DFT results

crystal & method & remark & substitutional ruthenium energy relative to the most stable ruthenium state there [eV] & relative stability of the Ru_Mo–V_Mo pair (energy above the most stable Ru state there) [eV] \\
\hline
Ru diffusion in bulk bcc Mo & RPBE & the same calculation in r2SCAN missed its lab check & 0.00 & 2.41 \\